Relaxed structures from a DFT study of these cases:
- an N vacancy with added H and F near the interface of Si3N4 on the polar faces of GaN
- an N vacancy near the interface of Si3N4 on the polar faces of GaN

They can include metastable forms and reference structures, such as a clean host or a free molecule. Learned potentials proposed many of the starting structures, and made any amorphous part.

A periodic cell (FGa75H22N145Si50, charge +1), relaxed in r2SCAN:
293
Lattice="11.4786 0 0 -0.4415 11.4701 0 -0.2932 -0.2245 23.9293" pbc="T T T"
H 7.274 10.283 0.022
N 10.165 1.226 0.444
N 0.036 6.625 0.542
N 9.187 4.4 0.685
N 1.694 0.426 0.842
N 7.001 1.959 0.8
N 3.844 2.708 0.841
N 0.766 3.563 0.837
N 6.138 4.974 0.766
N 2.176 8.851 0.831
N 10.548 9.63 0.785
N 4.309 11.085 0.782
N 3.065 5.77 0.866
N 8.312 7.349 0.931
N 5.274 8.072 0.898
N 7.429 10.395 1.013
Ga 8.745 2.494 1.252
Ga 10.143 7.835 1.349
Ga 9.242 10.966 1.319
Ga 6.539 0.264 1.443
Ga 0.411 1.673 1.356
Ga 5.699 3.165 1.408
Ga 10.954 4.87 1.419
Ga 4.76 6.255 1.415
Ga 1.791 7.023 1.361
Ga 0.851 10.176 1.385
Ga 3.381 0.895 1.455
Ga 2.589 4.08 1.465
Ga 7.852 5.555 1.462
Ga 3.926 9.331 1.492
Ga 7.008 8.607 1.563
N 0.368 1.732 3.337
N 8.809 2.496 3.273
N 10.978 4.824 3.342
N 10.119 7.839 3.314
N 9.234 10.929 3.3
N 6.547 0.186 3.401
N 3.487 0.939 3.406
N 5.667 3.252 3.371
N 2.582 3.993 3.409
N 7.888 5.541 3.385
N 4.829 6.308 3.388
N 1.705 7.081 3.351
N 3.923 9.354 3.414
N 0.828 10.114 3.362
N 7.017 8.604 3.468
Ga 1.695 0.441 3.983
Ga 10.105 1.227 3.99
Ga 7.025 1.985 3.954
Ga 3.914 2.725 4.024
Ga 0.815 3.499 3.994
Ga 9.223 4.259 3.983
Ga 6.117 5.021 4.021
Ga 3.037 5.798 3.978
Ga -0.038 6.594 4.013
Ga 8.366 7.326 4.018
Ga 2.135 8.853 4.018
Ga 10.545 9.638 3.974
Ga 7.471 10.418 4.007
Ga 5.243 8.075 4.057
Ga 4.358 11.148 4.052
N 7.025 1.974 5.931
N 9.232 4.264 5.942
N 3.04 5.794 5.947
N 10.547 9.636 5.94
N 1.705 0.445 5.961
N 10.111 1.208 5.959
N 3.92 2.731 5.979
N 0.827 3.497 5.955
N 6.137 5.022 5.969
N -0.046 6.571 5.965
N 8.364 7.334 5.965
N 5.247 8.085 5.997
N 2.147 8.864 5.972
N 7.474 10.401 5.965
N 4.361 11.148 6
Ga 6.577 0.196 6.594
Ga 3.463 0.953 6.615
Ga 0.397 1.717 6.618
Ga 8.781 2.476 6.579
Ga 5.692 3.23 6.584
Ga 2.596 4.012 6.592
Ga 11.001 4.776 6.583
Ga 7.905 5.546 6.567
Ga 4.802 6.288 6.591
Ga 1.733 7.074 6.589
Ga 10.125 7.867 6.597
Ga 7.024 8.613 6.579
Ga 3.912 9.36 6.606
Ga 0.828 10.14 6.617
Ga 9.236 10.897 6.613
N 8.78 2.476 8.539
N 5.69 3.222 8.543
N 11.02 4.775 8.543
N 7.911 5.564 8.523
N 4.811 6.273 8.544
N 1.743 7.073 8.539
N 7.023 8.611 8.535
N 6.568 0.179 8.562
N 3.466 0.953 8.577
N 0.409 1.709 8.599
N 2.602 4.005 8.557
N 10.142 7.89 8.555
N 3.914 9.342 8.55
N 0.84 10.135 8.597
N 9.241 10.887 8.585
Ga 9.236 4.275 9.102
Ga 6.148 5.002 9.137
Ga -0.026 6.585 9.129
Ga 8.377 7.362 9.126
Ga 5.252 8.066 9.129
Ga 10.109 1.208 9.197
Ga 7.013 1.961 9.182
Ga 3.919 2.735 9.206
Ga 0.861 3.492 9.226
Ga 3.04 5.784 9.193
Ga 2.157 8.846 9.216
Ga 7.465 10.387 9.19
Ga 4.339 11.127 9.168
Ga 1.73 0.428 9.28
Ga 10.577 9.657 9.292
N 9.235 4.312 11.04
N 10.082 1.219 11.146
N 6.185 4.969 11.106
N 3.047 5.779 11.148
N -0.014 6.596 11.063
N 8.409 7.394 11.08
N 5.259 8.022 11.069
N 4.293 11.075 11.111
N 7.011 1.942 11.155
N 3.919 2.743 11.169
N 0.858 3.498 11.23
N 2.165 8.813 11.178
N 7.445 10.379 11.164
N 1.742 0.414 11.276
N 10.594 9.7 11.343
Ga 11.001 4.825 11.62
Ga 7.929 5.614 11.582
Ga 6.491 0.139 11.719
Ga 8.786 2.537 11.697
Ga 4.836 6.228 11.703
Ga 6.99 8.586 11.701
Ga 3.946 9.262 11.739
Ga 5.689 3.197 11.768
Ga 1.723 7.029 11.812
Ga 10.181 7.856 11.797
Ga 3.516 0.951 11.851
Ga 0.371 1.69 11.856
Ga 2.625 4.032 11.916
Ga 9.141 10.97 11.88
Ga 0.958 10.091 12.011
H 0.203 1.53 13.393
N 6.08 -0.025 13.543
H 3.821 1.132 13.454
N 10.764 5.18 13.549
F 9.149 9.1 13.526
N 8.868 2.99 13.552
N 8.137 5.881 13.606
N 5.105 6.026 13.614
N 6.87 8.236 13.579
N 1.415 7.084 13.733
N 4.016 8.632 13.745
N 5.55 3.114 13.849
N 2.933 4.275 13.794
N 8.986 0.088 13.946
H 7.154 5.727 13.886
H -0.055 4.511 14.011
N 1.525 9.786 13.968
H 6.523 3.314 14.103
Si 9.178 4.572 14.082
Si 8.424 7.705 14.103
H 4.244 9.565 14.127
Si -0.235 6.818 14.197
Si 5.432 7.581 14.217
H 0.421 2.66 14.446
Si 4.535 4.599 14.363
Si 5.511 1.299 14.547
Si 2.353 8.319 14.497
H 9.287 11.057 14.476
Si 6.93 11.212 14.628
Si 8.771 1.748 14.728
N 0.516 3.42 15.126
N 7.185 1.4 15.279
Si 2.151 3.902 15.262
Si 0.868 10.602 15.253
N 1.483 0.813 15.493
N 9.183 4.363 15.743
N 10.643 10.643 15.68
N 3.339 2.727 15.839
N 8.498 7.938 15.815
N 4.607 0.431 15.896
N 10.059 1.856 15.907
N 5.682 7.637 15.919
N 6.564 10.179 15.914
N -0.407 6.806 15.968
N 4.698 4.809 16.086
Si 10.591 3.467 16.175
N 2.787 8.036 16.178
Si -0.144 0.807 16.277
Si 2.982 1.167 16.281
H 9.064 5.16 16.358
N 1.941 5.255 16.383
Si 7.021 8.605 16.433
Si 9.81 7.607 16.889
Si 4.36 7.919 16.919
N 1.279 10.04 16.892
Si 5.245 10.861 16.919
H 6.388 2.038 17.049
Si 4.512 3.32 16.984
Si 0.491 5.761 17.134
Si 3.434 5.38 17.203
Si -0.373 10.21 17.305
N 4.234 9.568 17.535
N 11.058 4.221 17.601
Si 2.493 9.169 17.607
N 5.666 2.335 17.713
H 6.798 6.04 17.824
N 2.565 1.348 17.927
N 10.303 8.92 17.941
N -0.166 0.328 17.998
N 9.38 6.444 18.057
N 4.052 6.682 18.101
N 7.088 8.76 18.141
N 6.84 0.111 18.164
N 3.471 3.989 18.192
H 2.037 0.602 18.353
N 0.592 6.753 18.564
H 8.71 2.145 18.703
Si 7.915 5.99 18.781
Si 2.652 2.721 18.943
Si 7.364 10.357 18.876
Si 5.901 1.264 19.15
N 9.635 2.208 19.121
Si 10.052 3.885 19.052
N 8.347 4.427 19.323
N 2.092 8.847 19.333
Si 10.35 0.686 19.426
Si 10.554 6.512 19.353
N 8.97 10.67 19.5
Si 10.101 9.295 19.649
Si 6.494 8.118 19.716
Si 4.267 6.267 19.828
N 4.967 -0.073 19.948
Si 1.591 7.263 19.936
N 1.278 3.021 19.965
N 3.801 2.293 20.121
N 10.921 4.982 20.063
N 5.417 4.894 20.161
N 7.492 6.853 20.236
N 2.549 5.853 20.261
N 9.886 7.763 20.304
N 4.885 7.916 20.264
N 6.633 9.747 20.309
N 6.395 2.47 20.357
Si 7.109 4.036 20.432
N 2.133 0.313 20.508
Si 1.114 4.649 20.612
N -0.039 9.885 20.601
Si 1.708 10.058 20.589
Si 3.767 0.732 20.798
Si 4.889 3.359 20.755
Si 4.772 9.73 20.802
N 10.981 0.928 21.136
Si 1.121 1.591 21.059
H -0.398 10.699 21.117
Si 8.688 7.363 21.467
H 0.153 8.227 21.516
N 0.693 7.362 21.552
N 3.131 9.869 21.676
Si 7.253 10.089 21.913
N 8.358 0.279 22.147
N 7.362 4.296 22.169
N 0.766 4.824 22.318
N 8.2 8.739 22.312
N 4.517 3.628 22.414
N 9.543 6.022 22.36
N 5.525 10.138 22.399
H 7.558 0.816 22.506
N 4.075 0.93 22.473
Si 9.798 1.252 22.504
N 1.674 2.296 22.538
N 10.12 3.027 22.52
H 5.493 6.112 22.565
Si -0.168 6.234 22.649
Si 8.968 4.389 22.837
Si 5.787 4.715 22.946
Si 3.428 2.398 23.049
Si 0.379 3.347 23.045
Si 4.049 10.819 22.961
H 1.942 8.627 23.738
H 10.185 9.391 23.692
H 7.964 7.274 23.849
H 5.022 7.902 23.807

A periodic cell (FGa75H22N145Si50, charge -1), relaxed in r2SCAN:
293
Lattice="11.4786 0 0 -0.4415 11.4701 0 -0.2932 -0.2245 23.9293" pbc="T T T"
H 7.266 10.274 0.023
N 10.168 1.232 0.441
N 0.036 6.628 0.542
N 9.183 4.403 0.683
N 1.697 0.428 0.825
N 7 1.959 0.789
N 3.842 2.714 0.839
N 0.766 3.568 0.831
N 6.138 4.976 0.763
N 2.18 8.852 0.817
N 10.549 9.631 0.772
N 4.303 11.095 0.786
N 3.068 5.772 0.851
N 8.311 7.35 0.925
N 5.276 8.075 0.885
N 7.428 10.397 1.011
Ga 8.745 2.494 1.248
Ga 0.414 1.674 1.347
Ga 10.143 7.836 1.343
Ga 9.244 10.967 1.311
Ga 6.537 0.265 1.441
Ga 5.699 3.165 1.403
Ga 10.952 4.871 1.414
Ga 4.761 6.257 1.41
Ga 1.794 7.024 1.352
Ga 0.854 10.178 1.373
Ga 3.378 0.901 1.455
Ga 2.59 4.085 1.459
Ga 7.851 5.556 1.46
Ga 3.928 9.334 1.483
Ga 7.008 8.607 1.558
N 0.374 1.722 3.322
N 8.812 2.485 3.259
N 10.981 4.814 3.331
N 1.712 7.074 3.335
N 10.123 7.832 3.3
N 0.834 10.108 3.345
N 9.238 10.92 3.288
N 6.55 0.178 3.392
N 3.491 0.932 3.4
N 5.671 3.244 3.363
N 2.588 3.987 3.395
N 7.89 5.534 3.375
N 4.835 6.302 3.376
N 3.931 9.348 3.4
N 7.02 8.596 3.457
Ga 1.699 0.432 3.984
Ga 10.111 1.217 3.983
Ga 7.029 1.975 3.955
Ga 3.917 2.718 4.024
Ga 0.823 3.488 3.985
Ga 9.224 4.248 3.974
Ga 6.12 5.013 4.019
Ga 3.044 5.789 3.972
Ga -0.032 6.585 4.002
Ga 8.37 7.318 4.012
Ga 2.143 8.847 4.008
Ga 10.552 9.63 3.968
Ga 7.474 10.409 4.006
Ga 5.249 8.068 4.056
Ga 4.363 11.139 4.054
N 1.715 0.428 5.95
N 10.12 1.19 5.94
N 7.03 1.952 5.919
N 0.841 3.472 5.932
N 9.233 4.241 5.918
N 3.053 5.773 5.927
N -0.034 6.551 5.939
N 8.371 7.317 5.946
N 2.164 8.851 5.948
N 10.558 9.62 5.921
N 3.926 2.714 5.97
N 6.142 5.005 5.958
N 5.258 8.07 5.986
N 7.479 10.382 5.953
N 4.37 11.13 5.994
Ga 6.587 0.174 6.605
Ga 3.473 0.935 6.622
Ga 0.405 1.698 6.619
Ga 8.788 2.453 6.574
Ga 5.7 3.21 6.583
Ga 2.603 3.996 6.595
Ga 11.008 4.749 6.557
Ga 7.915 5.53 6.565
Ga 4.809 6.275 6.595
Ga 1.751 7.059 6.569
Ga 10.135 7.846 6.587
Ga 7.038 8.591 6.589
Ga 3.924 9.341 6.618
Ga 0.842 10.119 6.614
Ga 9.242 10.877 6.609
N 8.788 2.435 8.517
N 5.699 3.192 8.527
N 11.026 4.726 8.486
N 7.921 5.537 8.501
N 4.819 6.26 8.532
N 1.778 7.056 8.492
N 10.166 7.856 8.519
N 7.047 8.579 8.531
N 6.58 0.149 8.563
N 3.479 0.927 8.573
N 0.419 1.68 8.587
N 2.609 3.985 8.55
N 3.936 9.316 8.553
N 0.865 10.106 8.571
N 9.245 10.858 8.56
Ga 9.247 4.239 9.084
Ga 6.152 4.981 9.123
Ga 0.009 6.535 9.076
Ga 10.119 1.17 9.199
Ga 7.025 1.936 9.189
Ga 3.927 2.713 9.212
Ga 0.862 3.47 9.231
Ga 3.047 5.77 9.205
Ga 8.414 7.329 9.158
Ga 5.282 8.043 9.158
Ga 2.172 8.812 9.227
Ga 7.478 10.35 9.208
Ga 4.351 11.099 9.188
Ga 1.739 0.395 9.283
Ga 10.595 9.626 9.273
N 0.076 6.494 10.942
N 9.244 4.249 10.991
N 10.094 1.169 11.139
N 6.162 4.943 11.056
N 3.066 5.76 11.147
N 8.476 7.347 11.081
N 5.305 8.003 11.093
N 4.31 11.045 11.122
N 7.021 1.916 11.155
N 3.926 2.715 11.164
N 0.86 3.458 11.225
N 2.188 8.775 11.18
N 10.625 9.702 11.247
N 7.455 10.336 11.177
N 1.759 0.38 11.26
Ga 10.99 4.811 11.604
Ga 7.93 5.562 11.57
Ga 6.509 0.109 11.733
Ga 8.812 2.496 11.704
Ga 4.849 6.209 11.706
Ga 5.698 3.188 11.754
Ga 10.348 7.82 11.845
Ga 7.076 8.51 11.759
Ga 3.968 9.224 11.767
Ga 3.521 0.922 11.859
Ga 0.382 1.651 11.851
Ga 2.623 4.014 11.903
Ga 1.704 6.983 11.855
Ga 9.177 10.892 11.852
Ga 0.959 10.047 11.999
H 3.762 1.11 13.447
H 0.249 1.491 13.391
N 8.992 2.883 13.549
N 10.641 5.225 13.5
N 7.913 5.536 13.459
F 9.182 9.228 13.521
N 6.086 0.01 13.559
N 5.066 6.042 13.622
N 6.971 8.19 13.641
N 2.924 4.263 13.785
H 6.956 5.519 13.793
N 1.363 7.049 13.764
N 4.036 8.619 13.764
N 5.543 3.12 13.858
N 8.976 0.076 14.009
Si 9.091 4.515 14.033
H -0.132 4.65 13.993
N 1.529 9.779 13.982
H 6.514 3.351 14.096
Si 10.984 6.952 14.056
Si 5.492 7.577 14.233
Si 8.612 7.774 14.246
H 4.224 9.552 14.16
H 0.374 2.729 14.398
Si 4.514 4.613 14.361
Si 2.318 8.263 14.49
H 9.27 11.014 14.506
Si 5.551 1.334 14.571
Si 6.925 11.222 14.655
Si 8.803 1.718 14.752
N 0.485 3.465 15.101
Si 2.117 3.938 15.248
N 7.195 1.421 15.311
Si 0.875 10.607 15.261
N 1.484 0.827 15.501
N 9.141 4.356 15.713
N 10.655 10.659 15.719
N 4.602 0.476 15.909
N 3.309 2.766 15.854
N 5.691 7.65 15.949
N 8.5 8.136 15.947
N 6.506 10.212 15.94
N 10.064 1.871 15.96
N -0.424 6.893 15.973
N 4.679 4.836 16.091
Si 10.566 3.507 16.154
N 2.779 8.043 16.197
Si -0.133 0.829 16.294
Si 2.976 1.198 16.278
H 9.021 5.192 16.27
N 1.922 5.276 16.388
Si 6.993 8.66 16.48
Si 9.817 7.67 16.924
Si 4.353 7.938 16.92
N 1.296 10.077 16.914
Si 5.215 10.892 16.931
Si 4.491 3.351 16.986
H 6.372 2.072 17.056
Si 0.463 5.84 17.087
Si 3.41 5.409 17.201
Si -0.351 10.238 17.337
N 11.029 4.271 17.581
Si 2.49 9.179 17.613
N 4.221 9.589 17.552
N 5.651 2.37 17.723
H 6.782 6.089 17.848
N 2.572 1.369 17.934
N -0.149 0.354 18.029
N 10.348 8.956 18.009
N 9.369 6.497 18.088
N 4.04 6.703 18.114
N 6.833 0.141 18.187
N 3.461 4.021 18.207
N 7.036 8.8 18.189
H 2.048 0.619 18.357
H 8.74 2.163 18.629
N 0.589 6.771 18.58
Si 7.908 6.032 18.792
Si 2.643 2.748 18.94
Si 7.348 10.386 18.905
Si 10.04 3.923 19.025
N 9.624 2.239 19.127
Si 5.897 1.293 19.152
N 8.33 4.459 19.319
Si 10.343 0.717 19.426
Si 10.549 6.544 19.362
N 2.08 8.87 19.354
N 8.959 10.702 19.528
Si 6.478 8.148 19.742
Si 10.105 9.329 19.688
Si 4.253 6.291 19.831
Si 1.583 7.282 19.938
N 4.959 -0.047 19.962
N 1.265 3.041 19.962
N 3.779 2.324 20.138
N 10.904 5.002 20.066
N 5.409 4.921 20.175
N 2.542 5.873 20.277
N 7.48 6.883 20.262
N 9.888 7.791 20.337
N 4.871 7.939 20.291
N 6.62 9.777 20.343
N 6.38 2.497 20.363
Si 7.099 4.061 20.426
N 2.127 0.332 20.515
Si 1.097 4.671 20.601
Si 1.7 10.076 20.608
N -0.044 9.906 20.668
Si 3.758 0.76 20.801
Si 4.877 3.386 20.756
Si 4.762 9.754 20.818
N 10.973 0.957 21.141
Si 1.115 1.614 21.053
H -0.393 10.73 21.171
Si 8.68 7.389 21.479
H 0.157 8.246 21.541
N 0.693 7.378 21.572
N 3.122 9.888 21.696
Si 7.245 10.114 21.934
N 8.348 0.304 22.164
N 7.358 4.31 22.169
N 0.757 4.838 22.314
N 8.192 8.764 22.335
N 4.511 3.647 22.42
N 9.534 6.038 22.371
N 5.515 10.159 22.422
H 7.556 0.838 22.543
N 4.068 0.949 22.478
Si 9.795 1.27 22.502
N 1.67 2.313 22.536
N 10.114 3.044 22.525
H 5.495 6.127 22.576
Si -0.174 6.246 22.647
Si 8.963 4.404 22.835
Si 5.786 4.727 22.943
Si 3.422 2.416 23.047
Si 0.375 3.362 23.04
Si 4.038 10.839 22.968
H 1.947 8.626 23.724
H 10.182 9.391 23.68
H 7.962 7.274 23.844
H 5.023 7.905 23.795

A periodic cell (FGa75H22N145Si50, charge +3), relaxed in r2SCAN:
293
Lattice="11.4786 0 0 -0.4415 11.4701 0 -0.2932 -0.2245 23.9293" pbc="T T T"
H 7.282 10.283 0.026
N 10.146 1.23 0.45
N 0.016 6.634 0.562
N 9.167 4.406 0.691
N 1.678 0.437 0.844
N 6.984 1.973 0.793
N 3.83 2.72 0.838
N 6.118 4.988 0.764
N 2.16 8.861 0.836
N 10.533 9.639 0.791
N 4.289 11.105 0.77
N 0.745 3.567 0.852
N 3.047 5.782 0.869
N 8.297 7.36 0.941
N 5.259 8.086 0.898
N 7.414 10.405 1.018
Ga 8.727 2.502 1.255
Ga 9.228 10.974 1.327
Ga 6.523 0.277 1.434
Ga 0.394 1.679 1.365
Ga 5.684 3.176 1.409
Ga 10.935 4.878 1.43
Ga 4.741 6.271 1.416
Ga 1.778 7.036 1.37
Ga 10.125 7.848 1.362
Ga 0.837 10.187 1.388
Ga 3.364 0.909 1.458
Ga 2.574 4.092 1.468
Ga 7.834 5.566 1.465
Ga 3.912 9.348 1.486
Ga 6.991 8.618 1.569
N 0.358 1.748 3.343
N 8.798 2.511 3.274
N 10.108 7.855 3.325
N 9.225 10.944 3.307
N 6.537 0.204 3.395
N 3.477 0.957 3.408
N 5.657 3.269 3.372
N 2.573 4.01 3.413
N 10.968 4.841 3.351
N 7.877 5.556 3.389
N 4.817 6.324 3.39
N 1.695 7.097 3.36
N 3.914 9.374 3.411
N 0.818 10.131 3.368
N 7.006 8.619 3.476
Ga 7.016 2.002 3.948
Ga 1.686 0.459 3.978
Ga 10.095 1.246 3.987
Ga 3.906 2.743 4.021
Ga 0.806 3.516 3.992
Ga 9.213 4.273 3.98
Ga 6.105 5.037 4.017
Ga 3.028 5.814 3.976
Ga -0.047 6.611 4.015
Ga 8.356 7.341 4.017
Ga 2.128 8.871 4.013
Ga 10.536 9.655 3.974
Ga 7.459 10.437 3.997
Ga 4.35 11.166 4.045
Ga 5.23 8.091 4.051
N 7.024 1.997 5.932
N 9.232 4.283 5.942
N 10.543 9.657 5.949
N 1.702 0.468 5.961
N 10.106 1.235 5.961
N 3.919 2.754 5.982
N 0.824 3.519 5.959
N 6.132 5.041 5.971
N 3.037 5.814 5.955
N -0.051 6.593 5.976
N 8.36 7.353 5.973
N 5.238 8.104 5.998
N 2.144 8.885 5.974
N 7.467 10.426 5.959
N 4.358 11.17 6
Ga 6.575 0.222 6.581
Ga 3.461 0.976 6.601
Ga 0.394 1.739 6.608
Ga 8.778 2.502 6.576
Ga 5.691 3.249 6.578
Ga 2.593 4.032 6.583
Ga 10.997 4.796 6.576
Ga 7.903 5.557 6.551
Ga 4.8 6.307 6.584
Ga 1.73 7.096 6.579
Ga 10.122 7.888 6.592
Ga 7.017 8.639 6.552
Ga 3.908 9.384 6.595
Ga 0.828 10.165 6.599
Ga 9.227 10.926 6.59
N 8.786 2.512 8.547
N 11.026 4.802 8.548
N 7.917 5.569 8.511
N 1.745 7.1 8.544
N 7.018 8.643 8.515
N 6.575 0.21 8.56
N 3.47 0.981 8.572
N 0.413 1.734 8.599
N 5.699 3.244 8.551
N 2.604 4.029 8.562
N 4.819 6.295 8.556
N 10.139 7.915 8.583
N 3.913 9.372 8.552
N 0.847 10.167 8.594
N 9.233 10.928 8.569
Ga 9.249 4.304 9.116
Ga 6.165 5.02 9.125
Ga -0.014 6.598 9.114
Ga 8.343 7.366 9.07
Ga 5.256 8.1 9.098
Ga 4.347 11.161 9.142
Ga 10.111 1.244 9.184
Ga 7.027 1.987 9.181
Ga 3.927 2.759 9.186
Ga 0.859 3.515 9.215
Ga 3.041 5.807 9.169
Ga 2.157 8.874 9.201
Ga 10.575 9.72 9.228
Ga 7.466 10.414 9.166
Ga 1.737 0.461 9.264
N 8.37 7.395 11.025
N 10.095 1.254 11.136
N 9.279 4.352 11.068
N 6.207 4.999 11.115
N -0.016 6.65 11.094
N 5.274 8.06 11.061
N 4.312 11.113 11.095
N 7.041 1.969 11.175
N 3.938 2.768 11.166
N 0.862 3.529 11.231
N 3.045 5.811 11.15
N 2.171 8.845 11.183
N 7.459 10.4 11.153
N 1.76 0.442 11.277
N 10.586 9.765 11.349
Ga 10.128 7.935 11.478
Ga 7.964 5.622 11.645
Ga 4.842 6.263 11.597
Ga 6.51 0.161 11.712
Ga 8.821 2.578 11.709
Ga 5.712 3.221 11.749
Ga 11.037 4.877 11.668
Ga 7.015 8.61 11.667
Ga 3.96 9.309 11.686
Ga 3.537 0.977 11.82
Ga 0.379 1.713 11.843
Ga 1.728 7.075 11.809
Ga 2.629 4.043 11.862
Ga 9.14 11.028 11.865
Ga 0.969 10.128 12.005
H 0.222 1.493 13.377
N 6.083 -0.087 13.534
H 3.931 1.167 13.46
F 9.708 8.056 13.528
N 9.01 2.992 13.569
H 6.206 5.756 13.566
N 8.232 5.827 13.603
N 5.201 6.026 13.6
N 6.948 8.251 13.571
N 10.995 5.169 13.675
N 4.097 8.697 13.735
N 2.896 4.283 13.77
N 1.619 7.11 13.759
N 9.014 0.007 13.929
N 5.555 3.146 13.85
H -0.004 4.284 13.938
H 4.376 9.651 14.043
N 1.571 9.807 13.958
H 6.517 3.36 14.134
Si 9.265 4.597 14.121
Si 8.306 7.43 14.183
Si 5.477 7.688 14.232
Si 4.49 4.541 14.357
Si 5.494 1.263 14.511
H 0.388 2.472 14.511
Si 2.465 8.413 14.493
H 9.312 10.989 14.484
Si 6.945 11.194 14.617
Si 8.804 1.726 14.705
Si 0.571 6.263 14.738
N 7.199 1.395 15.206
N 0.512 3.245 15.173
Si 2.128 3.754 15.208
Si 0.875 10.559 15.264
N 1.489 0.76 15.506
N 10.655 10.581 15.693
N 3.346 2.686 15.798
N 9.235 4.338 15.778
N 8.506 7.888 15.83
N 4.619 0.415 15.896
N 10.032 1.777 15.947
N 5.713 7.644 15.921
N 6.586 10.177 15.919
N 4.587 4.849 16.049
N -0.357 6.742 16.09
Si 10.582 3.377 16.225
N 1.742 5.295 16.152
N 2.822 8.004 16.163
Si -0.147 0.748 16.301
Si 2.988 1.124 16.287
H 9.09 5.104 16.425
Si 7.055 8.615 16.461
Si 9.819 7.576 16.922
Si 4.385 7.923 16.928
N 1.295 9.985 16.898
Si 5.259 10.864 16.926
Si 4.421 3.365 16.989
H 6.322 2.139 17.053
Si 3.309 5.462 17.097
Si 0.388 5.654 17.296
Si -0.354 10.165 17.329
N 4.245 9.561 17.534
Si 2.509 9.142 17.648
N 5.582 2.388 17.716
N 11.057 4.12 17.668
H 6.816 6.033 17.813
N 2.529 1.363 17.911
N -0.161 0.281 18.016
N 10.313 8.88 17.962
N 3.245 4.048 18.075
N 9.399 6.405 18.086
N 3.982 6.681 18.077
N 6.825 0.138 18.161
N 7.093 8.768 18.154
H 2.031 0.607 18.357
N 0.598 6.688 18.647
H 8.689 2.091 18.715
Si 7.91 5.969 18.797
Si 2.571 2.74 18.929
Si 7.345 10.372 18.889
Si 5.857 1.281 19.145
N 9.606 2.16 19.148
Si 10.017 3.832 19.126
N 8.326 4.399 19.332
Si 10.534 6.49 19.428
N 2.075 8.826 19.352
Si 10.345 0.652 19.452
N 8.956 10.648 19.505
Si 6.483 8.117 19.728
Si 10.085 9.279 19.669
Si 4.243 6.255 19.823
N 4.926 -0.062 19.921
N 1.232 3.012 19.986
Si 1.592 7.251 20.007
N 3.777 2.328 20.056
N 5.387 4.884 20.11
N 10.886 4.95 20.107
N 7.478 6.844 20.237
N 4.865 7.908 20.236
N 2.552 5.843 20.308
N 9.864 7.757 20.335
N 6.6 9.754 20.308
N 6.36 2.464 20.357
Si 7.084 4.019 20.441
N 2.109 0.322 20.493
N -0.051 9.876 20.608
Si 1.693 10.065 20.598
Si 4.856 3.37 20.748
Si 1.091 4.636 20.655
Si 3.738 0.764 20.769
Si 4.744 9.74 20.799
Si 1.092 1.58 21.082
H -0.417 10.679 21.14
N 10.962 0.907 21.157
Si 8.657 7.358 21.494
H 0.142 8.228 21.543
N 0.674 7.358 21.584
N 3.107 9.872 21.672
Si 7.22 10.098 21.919
N 8.331 0.281 22.149
N 7.335 4.296 22.167
N 0.743 4.826 22.349
N 8.156 8.74 22.313
N 4.052 0.952 22.442
N 4.486 3.643 22.401
N 9.518 6.022 22.377
N 5.493 10.153 22.388
H 7.532 0.823 22.502
Si 9.772 1.247 22.523
N 1.651 2.299 22.546
N 10.096 3.024 22.522
H 5.471 6.113 22.543
Si -0.192 6.234 22.686
Si 8.943 4.386 22.847
Si 5.761 4.722 22.95
Si 4.022 10.841 22.952
Si 3.406 2.409 23.051
Si 0.352 3.343 23.064
H 1.924 8.634 23.743
H 10.175 9.402 23.699
H 5.01 7.915 23.808
H 7.947 7.287 23.86
